At the r2SCAN+rVV10 shifted to the HSE06 gap level, C30H30CoN4O10 (#2) shows a computed absorption threshold measured from the band-gap energy of 0.53 eV, an E_onset (direct absorption, α = 10/μm) of 3.32 eV, a direct optical absorption coefficient α at λ = 589 nm of 0.00 per μm and an ideal solar conversion efficiency of a 0.5 micron thick PV cell without phonon-assisted absorption of 3.8 %.
According to r2SCAN+rVV10, La4SbAsTe2 (#10) has an As NQCC (absolute value) of 7.25 MHz and an As NQR frequency ν_NQR (highest line) of 3.68 MHz.
According to DFT (r2SCAN), CoIr3 (#123) has a C11 of 631 GPa, a C12 of 124 GPa, a C13 of 230 GPa, a C33 of 458 GPa, a C44 of 238 GPa and a C66 of 159 GPa.
At the DFT (r2SCAN) level, Ti2MnNiIr2Ga2 (#115) shows a (ρλ)_max (worst transport axis) of 47.0 ×10⁻¹⁶ Ω m² and a spin polarization of the current of 23 %.
According to hybrid DFT (HSE06), BaMn3Ti18O38 (#2) has a maximum magnitude of the atomic-sphere moment μ(Mn) of 4.31 μB and a maximum magnitude of the atomic-sphere moment μ(Ti) of 0.63 μB.
At the DFT (r2SCAN) level, CeCu5Au (#62) shows a Ce-site μ_spin magnitude (incl. SOC) of 0.84 μB.
At the DFT (r2SCAN) level, SrCuZnF6 (#5) shows a μ_Cu of 0.77 μB.
At the r2SCAN shifted to the HSE06 gap level, La3WO6(BO3) (#173) shows a RI (long-wavelength limit) of 2.02, an optical dielectric constant of 4.09, a real part of the complex refractive index at 589 nm of 2.06, a static electronic birefringence of 0.038, an optical anisotropy Δn (589 nm) of 0.044 and a νd of 34.
According to DFT (r2SCAN), CaGaSb (Pnma) has a r2SCAN band gap before spin-orbit correction of 0.35 eV.
According to DFT (r2SCAN), Co2Ni6Ir (C2/m) has a Co-3d N(EF) per eV per Co atom of 0.87, a Ni-3d N(EF) per eV per Ni atom of 0.78 and an Ir-5d N(EF) per eV per Ir atom of 0.63.
According to DFT (r2SCAN), HfNi4Ru (#216) has a d ln M/d ln V of 2.11 and a K of 215 GPa.
At the DFT (r2SCAN) level, BaFeNiP2 (I-4m2) shows a V/N of 18.6 Å³/atom.